{"compound": "BaSb", "space_group": "C2/m", "method": "PBEsol+D3(BJ)", "remark": "doubtful: it includes the strain energy of another functional's geometry", "relative total energy (P-62m phase taken as zero) [meV atom⁻¹]": 2.11}
{"compound": "C9H10As2", "space_group": "P2_1", "method": "HSE06+D3", "mean atomic volume [Å3/atom]": 11.9}
{"compound": "Zr5Ru4In", "space_group": "P4/mmm", "method": "mBEEF", "mean atomic volume [Å3/atom]": 18.1}
{"compound": "TaMoRuCo5", "space_group": "Pmm2", "method": "r2SCAN-L", "density of states N(E) averaged over approximately EF ± 0.2 eV [states/eV per atom]": 0.818}
{"compound": "SnGePb4", "space_group": "P3m1", "method": "AM05", "remark": "doubtful: it includes the strain energy of another functional's geometry", "formation energy [eV per atom]": 0.29}
{"compound": "TiNiC2", "space_group": "P4/nmm", "method": "r²SCAN", "density of states N(E) averaged over approximately EF ± 0.2 eV [states/eV per atom]": 0.400}
{"compound": "Sr5PbSe6", "space_group": "P-31m", "system": "at the lattice parameters of Sr5PbTe6", "method": "r²SCAN", "compression modulus [GPa]": 17}
{"compound": "PtCu6", "space_group": "Fmmm", "method": "MACE-MPA-0 (machine-learned potential)", "mean atomic volume [Å3/atom]": 12.9}
{"compound": "VNi", "space_group": "P4/mmm", "system": "uniaxial strain ε = -1% along [001]", "method": "r²SCAN", "length of lattice vector a [Å]": 2.510, "c [Å]": 3.673, "ρ [g cm⁻³]": 7.870, "⟨dNN⟩ [Å]": 2.510, "shortest Ni–neighbor distance in the first coordination shell [Å]": 2.510, "longest Ni bond length in the first coordination shell [Å]": 2.554}
{"compound": "BaRhBiO6", "space_group": "P-31m", "method": "GGA-PBEsol", "mean atomic volume [Å3/atom]": 15.9}
{"compound": "MgZn4SSe4", "space_group": "I-4m2", "method": "HSE", "calculated Eg^dir [eV]": 2.834}
{"compound": "RuPd5", "space_group": "C2/m", "system": "uniaxial strain ε = +1.6% along [100]", "method": "r²SCAN", "length of lattice vector a [Å]": 4.837, "b lattice parameter [Å]": 8.194, "c [Å]": 4.761, "ρ [g cm⁻³]": 11.88, "⟨dNN⟩ [Å]": 2.709, "shortest Pd–neighbor distance in the first coordination shell [Å]": 2.668}
{"compound": "CaCuSb2", "space_group": "P4/nmm", "method": "GGA-PBEsol", "formation energy [eV per atom]": -0.51}
{"compound": "C6H12P2O8", "space_group": "P-1", "method": "rVV10", "electron effective mass m* [mₑ]": 1.63}
{"compound": "C6F4I2", "space_group": "P2_1/c", "system": "+2% (001) biaxial strain", "method": "r2SCAN+D3(BJ)", "orientationally averaged effective hole mass (harmonic average) [mₑ]": 1.833}
{"compound": "Ta2Rh2GaAl", "space_group": "P-6m2", "method": "optPBE-vdW", "formation energy [eV per atom]": -0.52}